DFT results

Q: What does DFT (r2SCAN) give for MgAg2Cd (space group Fm-3m, #225)?
A: The volume-specific absorption cross-section σ_abs/V of a small sphere in H₂O (400–700 nm) is 18 μm²/μm³ and the volume-specific absorption cross-section σ_abs/V of a small sphere in H₂O (700–1350 nm) is 0.93 μm²/μm³.

Q: What does DFT (r2SCAN) give for ScPd (space group Cmcm, #63)?
A: The volume-specific absorption cross-section σ_abs/V of a small sphere in H₂O (400–700 nm) is 22 μm²/μm³ and the volume-specific absorption cross-section σ_abs/V of a small sphere in H₂O (700–1350 nm) is 6.3 μm²/μm³.

Task: estimate the DFT (r2SCAN) result for Zr3NiIr2GaAl2 (space group Amm2, #38).
Answer: volume-specific absorption cross-section σ_abs/V of a small sphere in H₂O (400–700 nm) 12 μm²/μm³ and volume-specific absorption cross-section σ_abs/V of a small sphere in H₂O (700–1350 nm) 4.2 μm²/μm³

Q: What does DFT (r2SCAN) give for Ba2InSn3 (space group Cm, #8)?
A: The volume-specific absorption cross-section σ_abs/V of a small sphere in H₂O (400–700 nm) is 11 μm²/μm³ and the volume-specific absorption cross-section σ_abs/V of a small sphere in H₂O (700–1350 nm) is 4.8 μm²/μm³.

Q: What does DFT (r2SCAN) give for Pd9ZnSb2 (space group P4/mmm, #123)?
A: The volume-specific absorption cross-section σ_abs/V of a small sphere in H₂O (400–700 nm) is 12 μm²/μm³ and the volume-specific absorption cross-section σ_abs/V of a small sphere in H₂O (700–1350 nm) is 3.0 μm²/μm³.

Task: estimate the DFT (r2SCAN) result for Sc4SnBiN2 (space group P-6m2).
Answer: volume-specific absorption cross-section σ_abs/V of a small sphere in H₂O (400–700 nm) 20 μm²/μm³ and volume-specific absorption cross-section σ_abs/V of a small sphere in H₂O (700–1350 nm) 4.8 μm²/μm³

Task: estimate the DFT (r2SCAN) result for Sc6C2AsSe3 (space group C2/m).
Answer: volume-specific absorption cross-section σ_abs/V of a small sphere in H₂O (400–700 nm) 9.7 μm²/μm³ and volume-specific absorption cross-section σ_abs/V of a small sphere in H₂O (700–1350 nm) 2.3 μm²/μm³

Q: What does DFT (r2SCAN) give for La2Zn4In3Al (space group P-4m2, #115)?
A: The volume-specific absorption cross-section σ_abs/V of a small sphere in H₂O (400–700 nm) is 13 μm²/μm³ and the volume-specific absorption cross-section σ_abs/V of a small sphere in H₂O (700–1350 nm) is 4.9 μm²/μm³.

Task: estimate the DFT (r2SCAN) result for Ta6Mo (space group C2/m, #12).
Answer: volume-specific absorption cross-section σ_abs/V of a small sphere in H₂O (400–700 nm) 15 μm²/μm³ and volume-specific absorption cross-section σ_abs/V of a small sphere in H₂O (700–1350 nm) 5.2 μm²/μm³

Task: estimate the DFT (r2SCAN) result for Ag3AuZn2 (space group C2/m, #12).
Answer: volume-specific absorption cross-section σ_abs/V of a small sphere in H₂O (400–700 nm) 25 μm²/μm³ and volume-specific absorption cross-section σ_abs/V of a small sphere in H₂O (700–1350 nm) 1.5 μm²/μm³

Q: What does DFT (r2SCAN) give for NiAl6Si2 (space group P-62m, #189)?
A: The volume-specific absorption cross-section σ_abs/V of a small sphere in H₂O (400–700 nm) is 6.8 μm²/μm³ and the volume-specific absorption cross-section σ_abs/V of a small sphere in H₂O (700–1350 nm) is 2.8 μm²/μm³.

Q: What does DFT (r2SCAN) give for Ta2Tc (space group I4/mmm, #139)?
A: The volume-specific absorption cross-section σ_abs/V of a small sphere in H₂O (400–700 nm) is 7.6 μm²/μm³ and the volume-specific absorption cross-section σ_abs/V of a small sphere in H₂O (700–1350 nm) is 5.2 μm²/μm³.

Task: estimate the DFT (r2SCAN) result for Y4CPS2 (space group P2/m, #10).
Answer: volume-specific absorption cross-section σ_abs/V of a small sphere in H₂O (400–700 nm) 12 μm²/μm³ and volume-specific absorption cross-section σ_abs/V of a small sphere in H₂O (700–1350 nm) 16 μm²/μm³

Task: estimate the DFT (r2SCAN) result for Zn2InGa5 (space group Immm).
Answer: volume-specific absorption cross-section σ_abs/V of a small sphere in H₂O (400–700 nm) 4.2 μm²/μm³ and volume-specific absorption cross-section σ_abs/V of a small sphere in H₂O (700–1350 nm) 1.3 μm²/μm³

Task: estimate the DFT (r2SCAN) result for Rh8Zn5B4 (space group Cmmm, #65).
Answer: volume-specific absorption cross-section σ_abs/V of a small sphere in H₂O (400–700 nm) 17 μm²/μm³ and volume-specific absorption cross-section σ_abs/V of a small sphere in H₂O (700–1350 nm) 6.2 μm²/μm³

Task: estimate the r²SCAN+rVV10 result for SrZrAs2 (space group R-3m).
Answer: volume-specific absorption cross-section σ_abs/V of a small sphere in H₂O (400–700 nm) 16 μm²/μm³ and volume-specific absorption cross-section σ_abs/V of a small sphere in H₂O (700–1350 nm) 4.9 μm²/μm³

Task: estimate the DFT (r2SCAN) result for Mg2Ag5In5 (space group Pmmm).
Answer: volume-specific absorption cross-section σ_abs/V of a small sphere in H₂O (400–700 nm) 10 μm²/μm³ and volume-specific absorption cross-section σ_abs/V of a small sphere in H₂O (700–1350 nm) 2.8 μm²/μm³

Task: estimate the DFT (r2SCAN) result for TiHg (space group P4/mmm, #123).
Answer: volume-specific absorption cross-section σ_abs/V of a small sphere in H₂O (400–700 nm) 16 μm²/μm³ and volume-specific absorption cross-section σ_abs/V of a small sphere in H₂O (700–1350 nm) 6.3 μm²/μm³

Task: estimate the DFT (r2SCAN) result for Ca2Pt6Ge3 (space group P-62m, #189).
Answer: volume-specific absorption cross-section σ_abs/V of a small sphere in H₂O (400–700 nm) 15 μm²/μm³ and volume-specific absorption cross-section σ_abs/V of a small sphere in H₂O (700–1350 nm) 6.3 μm²/μm³

Q: What does DFT (r2SCAN) give for CaNiZn (space group C2/m, #12)?
A: The volume-specific absorption cross-section σ_abs/V of a small sphere in H₂O (400–700 nm) is 23 μm²/μm³ and the volume-specific absorption cross-section σ_abs/V of a small sphere in H₂O (700–1350 nm) is 6.9 μm²/μm³.

Q: What does DFT (r2SCAN) give for TaNb2C2 (space group R-3m, #166)?
A: The volume-specific absorption cross-section σ_abs/V of a small sphere in H₂O (400–700 nm) is 14 μm²/μm³ and the volume-specific absorption cross-section σ_abs/V of a small sphere in H₂O (700–1350 nm) is 5.0 μm²/μm³.

Q: What does DFT (r2SCAN) give for Ag2GaSn (space group P4/mmm, #123)?
A: The volume-specific absorption cross-section σ_abs/V of a small sphere in H₂O (400–700 nm) is 12 μm²/μm³ and the volume-specific absorption cross-section σ_abs/V of a small sphere in H₂O (700–1350 nm) is 2.2 μm²/μm³.

Task: estimate the DFT (r2SCAN) result for Cu3Si (space group Imm2).
Answer: volume-specific absorption cross-section σ_abs/V of a small sphere in H₂O (400–700 nm) 15 μm²/μm³ and volume-specific absorption cross-section σ_abs/V of a small sphere in H₂O (700–1350 nm) 4.9 μm²/μm³

Task: estimate the DFT (r2SCAN) result for Sc4RhIr2Ga (space group R-3m, #166).
Answer: volume-specific absorption cross-section σ_abs/V of a small sphere in H₂O (400–700 nm) 21 μm²/μm³ and volume-specific absorption cross-section σ_abs/V of a small sphere in H₂O (700–1350 nm) 5.5 μm²/μm³